Computed values

Ag2 Ga2 S1 Se3 (C2, No. 5), (100) slab, 16.3 Å slab; r²SCAN; ionization potential (IP): 6.34 eV
Bi1 Br1 Ca1 S2 (C2/m, No. 12), point defect As(S) (4-fold site), 1 in every 12 substituted; CAM-B3LYP; calculated gap between the highest occupied and lowest unoccupied levels: 4.127 eV; net spin magnetisation per cell: 1 Bohr magnetons; maximum site-projected spin moment: 0.572 Bohr magnetons
HgSbP (P3m1), (11-20) surface, 5.8 Å film; N12-SX; calculated min. direct gap: 1.208 eV
As1 Ge2 La4 (I4̄2d, No. 122), point defect Al(Ge), 1 in every 8 substituted; PET-OMat-S (machine-learned potential); ΔE_sub: 1.55 eV
Au3 In4 (C2/m, No. 12), point defect Bᵢ[0], calculated in a cell of 28 atoms; GGA-PBEsol; electronic density of states near the Fermi level (within about 0.4 eV): 0.351 states/eV per atom
BaGa4O7 (Pmn21); HSE; a: 13.27 Å; b-axis length: 5.307 Å; c-axis lattice parameter: 5.052 Å
Pd3 Se2 (Cmcm, No. 63), point defect S(Se) (8-fold site), 1 in every 12 substituted; MACE-MPA-0 (machine-learned potential); ΔE_sub: 0.32 eV
V4N5 (I4/m); GGA-PBEsol; electronic density of states near the Fermi level (within about 0.4 eV): 0.543 states/eV per atom
B4NP2As (Cm), (010) surface, 4.6 Å film; PET-MAD-S 1.6 (machine-learned potential); surface energy γ: 1.01 J/m2
Ni1 Si2 Sr1 (R3m, No. 160); optB86b-vdW; electronic density of states near the Fermi level (within about 0.2 eV): 0.386 states/eV per atom; ⟨vF⟩: 4.172 10⁵ m/s
Ga4 Ir2 Ru1 Sr1 (R3̄m, No. 166); r2SCAN-L; electronic density of states near the Fermi level (within about 0.4 eV): 0.387 states/eV per atom
Hf3 N6 Ti1 Zr2 (P3̄m1, No. 164), point defect B(N) (site 3 of 3), 1 in every 24 substituted; GGA-PBEsol; electronic density of states near the Fermi level (within about 0.4 eV): 0.317 states/eV per atom
Al2 Ni1 Sc1 (Cmcm, No. 63), (001) slab, 16.6 Å slab; HSE; work function Φ: 3.98 eV
O6 Ti1 Y3 (R3, No. 146); GGA-PBEsol; magnetic moment per atom: 0.10 μB per atom
C2 Mo3 N2 Ti5 (C2, No. 5), point defect V(Mo)[0] (next to 1 C and 2 N), 36-atom supercell, referenced to the pure elements; BEEF-vdW (remark: doubtful: it includes the strain energy of another functional's geometry); ΔEf: 2.57 eV
Pt8Sb (C2/m); PET-OMat-S (machine-learned potential); volume per atom: 16.1 A^3/atom
As2 Bi1 Y3 (P3̄m1, No. 164), (101̄0) slab, 10.7 Å slab; SevenNet-0 (machine-learned potential); surface energy γ: 1.32 J/m2
Sc3Zn4Si2 (P-62m); HSE; calculated energy band gap: 0.00 eV
Mg2GaPN4 (Pmn21); r²SCAN; bulk modulus: 171 GPa
Mo1 Se8 Ta1 W2 (P6̄m2, No. 187); optB88-vdW; electronic density of states near the Fermi level (within about 0.4 eV): 0.217 states/eV per atom
VCl3 (P-31m); r²SCAN; magnetic moment per atom: 0.50 μB per atom
Al2 Ga4 P3 Sb3 (Pm, No. 6), point defect Ga(Sb)[0] (next to 1 Al and 3 Ga), calculated in a cell of 24 atoms; HSE; calculated gap between the highest occupied and lowest unoccupied levels: 0.000 eV
Hf2 Ir1 O8 W1 (Cmm2, No. 35), (010) slab, 10.2 Å slab; r²SCAN; mean nearest-neighbor separation: 1.973 Å; film thickness t from the outermost nuclear positions: 9.329 Å; minimum atomic pair distance r_min: 1.800 Å
Co1 Fe1 (Cmme, No. 67); GGA-PBEsol; electronic density of states near the Fermi level (within about 0.2 eV): 1.065 states/eV per atom; ⟨vF⟩: 2.805 10⁵ m/s; spin polarization ratio near the Fermi energy: -64.02 %; maximum site-projected spin moment: 2.501 Bohr magnetons; vs experimental value: Co1 Fe1 (ordered CsCl type, Pm-3m): ordered moment 3.05 μB (for Fe, approximate)